Computed values

When HfS₂ (P-3m1) with N replacing 5.56% of the S atoms, i.e. 1.7×10²¹ N atoms per cm³ (layered bulk, periodic dopants (q = 0), undoped r2SCAN+rVV10 cell, w/o SOC) is calculated with HSE06 on r²SCAN+rVV10 geometries (remark: this method missed its lab check), the optical effective mass along c of the undoped host in the rigid-band approximation at the same hole concentration is 0.626 m0 and the optical effective mass in the plane normal to c of the pure host with the Fermi level rigidly shifted to give the same hole density is 0.964 m0. We ran r2SCAN meta-GGA on InGaZnO₄ (space group R3m) with 6.25% W substitution on the Ga sublattice (7.7×10²⁰ cm⁻³) (Ga/Zn layer-ordered crystal, charge-neutral dopants repeated periodically, cell at the pristine-host r2SCAN lattice, dopant site 3m, spin-orbit omitted) (remark: the same calculation in HSE06 missed its lab check; another form is close in energy, and other methods may prefer it) and found that its c-axis optical effective mass of the undoped host at the same electron density in the rigid-band approximation is 0.395 m0 and its basal-plane (⊥ c) electron conductivity mass of the pristine host under equivalent rigid-band n-type doping is 0.389 m0. We ran r2SCAN meta-GGA on InGaZnO₄ (space group R3m) with 1.56% Br substitution on the O sublattice (7.7×10²⁰ cm⁻³) (Ga and Zn in different layers, q = 0 dopant with periodic images, nearest neighbors 1 Ga and 3 Zn, r2SCAN lattice of the undoped host, no SOC) (remark: the same calculation in HSE06 missed its lab check) and found that its c-axis optical effective mass of the undoped host at the same electron density in the rigid-band approximation is 0.395 m0 and its basal-plane (⊥ c) electron conductivity mass of the pristine host under equivalent rigid-band n-type doping is 0.389 m0. When chlorine-doped γ-InSe, R3m, with Cl substituting for 6.25% of the Se atoms (1.1×10²¹ /cm³) (bulk layered crystal, neutral periodic doping, site neighboring 3 In on the upper (+z) half of its layer, lattice not relaxed after doping (undoped r2SCAN+rVV10), without SOC) is calculated with HSE06 on r²SCAN+rVV10 geometries (remark: this method missed its lab check), the c-axis optical effective mass of the undoped host at the same electron density in the rigid-band approximation is 0.408 m0 and the basal-plane (⊥ c) electron conductivity mass of the pristine host under equivalent rigid-band n-type doping is 0.379 m0. We ran LAK on r²SCAN geometries on Cl:CdSe in the wurtzite (P6₃mc) structure at [Cl] = 4.9×10²⁰ cm⁻³, i.e. 2.78% of the Se sites (periodic impurity array (q = 0), undoped r2SCAN+rVV10 latt. params., w/o SOC) (remark: the same calculation in HSE06 missed its lab check) and found that its c-axis optical effective mass of the undoped host at the same electron density in the rigid-band approximation is 0.317 m0 and its basal-plane (⊥ c) electron conductivity mass of the pristine host under equivalent rigid-band n-type doping is 0.349 m0. We ran TASK on r²SCAN geometries on InGaZnO₄ (space group R3m) with 1% H substitution on the O sublattice (4.9×10²⁰ cm⁻³) (Ga and Zn in different layers, q = 0 dopant with periodic images, nearest neighbors 1 Ga and 3 Zn, r2SCAN lattice of the undoped host, no SOC) (remark: the same calculation in HSE06 missed its lab check) and found that its c-axis optical effective mass of the undoped host at the same electron density in the rigid-band approximation is 0.376 m0 and its basal-plane (⊥ c) electron conductivity mass of the pristine host under equivalent rigid-band n-type doping is 0.366 m0. When Mo-doped Zn₂SnO₄ (P₄₁₂₂) with 3.12% of the Zn sites substituted (7.7×10²⁰ cm⁻³) (periodically repeated neutral dopants, site with 6 O neighbors, r2SCAN lattice constants of the pristine host, no SOC) is calculated with TASK on r²SCAN geometries (remark: the same calculation in HSE06 missed its lab check), the c-axis optical effective mass of the undoped host at the same electron density in the rigid-band approximation is 0.421 m0 and the basal-plane (⊥ c) electron conductivity mass of the pristine host under equivalent rigid-band n-type doping is 0.414 m0. We ran LAK on r²SCAN geometries on α-Ga₂O₃:F (R-3c) with 1.04% of O replaced by F (6.5 × 10^20 cm^-3) (periodically repeated neutral dopants, lattice constants fixed at the undoped r2SCAN values, no SOC) (remark: the same calculation in HSE06 missed its lab check) and found that its c-axis optical effective mass of the undoped host at the same electron density in the rigid-band approximation is 0.389 m0 and its basal-plane (⊥ c) electron conductivity mass of the pristine host under equivalent rigid-band n-type doping is 0.371 m0. We ran r2SCAN meta-GGA on Ce-doped ZnO (P63mc, 2.08% of Zn sites substituted, 8.8×10²⁰ cm⁻³) (q = 0 dopants in a periodic supercell, undoped-host r2SCAN lattice parameters, site symmetry Cs, scalar-relativistic) (remark: the same calculation in HSE06 missed its lab check; another form is close in energy, and other methods may prefer it; the relaxation didn't fully converge) and found that its c-axis optical effective mass of the undoped host at the same electron density in the rigid-band approximation is 0.425 m0 and its basal-plane (⊥ c) electron conductivity mass of the pristine host under equivalent rigid-band n-type doping is 0.444 m0. When P-4m2 GaAlAs₂ with 6.8×10²⁰ Mg atoms/cm³ occupying 6.25% of the Ga positions (neutral dopants arranged periodically in an ordered alloy, fixed undoped r2SCAN cell, without spin-orbit interaction) is calculated with r2SCAN meta-GGA (remark: the same calculation in HSE06 missed its lab check), the optical effective mass along c of the undoped host in the rigid-band approximation at the same hole concentration is 0.482 m0 and the optical effective mass in the plane normal to c of the pure host with the Fermi level rigidly shifted to give the same hole density is 0.485 m0. We ran r2SCAN meta-GGA on wurtzite CdSe (P63mc) with Cl on 1.39% of the Se sites (2.4×10²⁰ cm⁻³) (periodic array of neutral dopants, at the undoped r2SCAN+rVV10 lattice, no spin-orbit coupling) (remark: the same calculation in HSE06 missed its lab check) and found that its c-axis optical effective mass of the undoped host at the same electron density in the rigid-band approximation is 0.243 m0 and its basal-plane (⊥ c) electron conductivity mass of the pristine host under equivalent rigid-band n-type doping is 0.270 m0. We ran TASK on r²SCAN+rVV10 geometries on HfS₂ (P-3m1) with Br replacing 5.56% of the S atoms, i.e. 1.7×10²¹ Br atoms per cm³ (layered bulk, periodic dopants (q = 0), undoped r2SCAN+rVV10 cell, w/o SOC) (remark: the same calculation in HSE06 missed its lab check) and found that its c-axis optical effective mass of the undoped host at the same electron density in the rigid-band approximation is 7.54 m0 and its basal-plane (⊥ c) electron conductivity mass of the pristine host under equivalent rigid-band n-type doping is 0.505 m0.